Within r²SCAN+D3(BJ), As substituting for Te (AsTe) (next to 1 Sn, 1 Ti and 1 Zr) in monoclinic Zr2TiSnTe8 [P2/m] (1 in every 16 substituted) is found to have an a-axis lattice constant of 6.540 Å, a lattice constant b of 7.981 Å, a c-axis lattice parameter of 6.902 Å, a mean dopant–neighbour distance over the 3 closest atoms of 2.636 Å and a change in average atomic volume of -1.902 %.